Simulation summary

DD-PBE0 on HSE06 geometries predicts that N on O's site next to interstitial H in rutile GeO2 in P42/mnm (charge +1, spin 1/2, about Cs symmetry, nucleus: O with 3 Ge at 1.88 to 1.91 Å, 2.69 Å from the atom with the most spin, mean of 2 alike) has an isotropic ¹⁷O hyperfine coupling a of -1.63 MHz, an axial ¹⁷O hyperfine coupling b (A∥ = a + 2b) of -2.39 MHz, a quadrupole coupling eQVzz/h of ¹⁷O of 7.72 MHz and a net spin on the atom (in its Voronoi cell) of 0.010 electrons.
HSE06 predicts that silicon-site iron in disilicon dinitride oxide in Cmc2₁ (charge -1, spin 5/2, about C1 symmetry, nucleus: O with 1 Si at 1.58 Å and 1 Fe at 1.82 Å, 1.82 Å from the atom with the most spin) has a net p spin on the atom (in its PAW sphere) of 0.129 electrons.
r2SCAN-D4/SMD//B3LYP-D4 predicts that the cleavage of the Si–O bond by NH₃ in water for the Si(OH)F₂-OSiH₃ cluster model of SiO₂ (3 additional explicit water molecules, 1 M etchant, associative mechanism) (remark: this method missed its lab check; the change with temperature is unreliable) has a log10 of the Eyring rate per bond in s⁻¹ (80 °C, 1 mol/L of etchant) of 2.2.
transition-state theory on r2SCAN+rVV10 predicts that tetrakis(dimethylamido)titanium adsorbed on a full inhibitor layer of butanethiol (bound by BuSH → C4H9S* + ½ H2; 5.7 per nm²) on clean Ru(0001) (supercell area of 1.57 nm²) (remark: not checked against measurements; with estimated vibrations) has a log10 of the rate constant of molecular desorption in s⁻¹ (150 °C) of 12.8.
r²SCAN gives a vacancy of Hf next to interstitial H in monoclinic HfO2 in P21/c (charge -1, at a 3-fold site of O, C1 symmetry, atom: the defect's O, with 1 O and 2 Hf as neighbours) (remark: the structure may be metastable in r2SCAN; the structure changed as it relaxed) a single-atom (Einstein) wavenumber (stiffest axis, with all other atoms held) of 716 cm-1, a single-atom (Einstein) wavenumber (middle axis, with all other atoms held) of 552 cm-1 and a single-atom (Einstein) wavenumber (softest axis, with all other atoms held) of 278 cm-1.
r²SCAN predicts that Hf₀.₅Zr₀.₅O₂ (polar orthorhombic Pca2₁) doped with Sr on 6.25% of the cation sublattice and charge-balanced by vacancies on 3.12% of O sites (cell relaxed to zero stress, single Hf₁₅Zr₁₅Sr₂O₆₂ SQS, lowest-energy polarization inversion path found with no imposed uniformity, 32 f.u.) (remark: not checked against measurements) has a switching barrier of 28.0 meV per formula unit.
PBEsol (partly with r2SCAN force constants) + T-matrix and Boltzmann transport predicts that Y on Ga's site in α-Ga2O3 in R-3c (neutral, 1e20 defects/cm³, averaged over directions) (remark: the same calculation in r2SCAN missed its lab check) has a lattice thermal conductivity at 300 K (with only the defect's mass change) of 15.2 W/(m K) and a lattice thermal conductivity at 300 K (with only the defect's force-constant change) of 13.7 W/(m K).
a mean-field microkinetic model on r2SCAN+rVV10//rev-vdW-DF2 (worse than guessing on published processes) gives thermal atomic layer deposition of WSi₂ from WF₆ followed by Si₃H₈ on the Si-terminated (112) surface of tetragonal WSi₂ (doses: 10 Pa for 2 s then 100 Pa for 10 s, with 5 s purges) (remark: this model missed its lab check; some by-products' volatility is assumed; saturation is unsure, as dense layers rebuild the surface; no growth of WSi2; that may be false, as this functional puts deposition too far uphill; not yet steady) a net Si growth per cycle (200 °C) of -0.032 atoms/nm² and a net W growth per cycle (200 °C) of 0.022 atoms/nm².
rev-vdW-DF2//r2SCAN+rVV10 predicts that the reaction O-SiH2(NEt2)* + O → O-SiH(NEt2)* + OH (hydrogen abstraction by a radical; following O-H* + SiH2(NEt2)2 → O-SiH2(NEt2)* + HNEt2; the grafted Si is bonded to one O of the surface) on low-cristobalite SiO₂(101) with 4.9 single silanol groups per square nanometre (surface supercell of 1.63 nm²) (remark: not checked against measurements; the path was followed in a higher electronic state) has a reaction energy (from the separated reactants to the adsorbed products, before desorption) of -6.64 eV and a desorption energy of the gaseous product of 6.01 eV.
rev-vdW-DF2 gives the band of the symmetric Si-H stretch of SiH3 bonded to Si (2 modes per cell) at the reacting site after the step Si2H6(g) → SiH3* + SiH3* (at the two atoms of one dimer (bare Si and bare Si)) on otherwise H-covered Si(001)-2×1 (2.4 nm² cell) (remark: not checked against measurements; the product may have lower forms) an infrared intensity (per cell, field normal to the surface) of 40 km/mol.
ωB97M-V/SMD//B3LYP-D4 with 12 explicit outer waters gives the displacement of H₂O from [Cr(H₂O)₆]³⁺ by C₃H₄N₂ to form [Cr(C₃H₄N₂)(H₂O)₅]³⁺ in aqueous solution (ligand, in any protonation state: pyrazole) (remark: this method missed its lab check; the method's mean absolute error on like measurements is 1.8 log units) a log10 of the binding constant at 25 °C of 4.3 and a standard Gibbs energy of reaction at 25 °C of -24.8 kJ/mol.
r²SCAN gives AlN (wurtzite), Dy content 4.17% of cation sites (zero stress, single Al₄₆Dy₂N₄₈ SQS, monodomain state) (remark: the same calculation in r2SCAN+rVV10 missed its lab check) a piezoelectric constant d33 of 5.7 pm/V, a piezoelectric constant d31 of -2.3 pm/V, a piezoelectric constant d15 of -2.9 pm/V and a piezoelectric constant d33,f of a clamped film (along c) of 4.24 pm/V.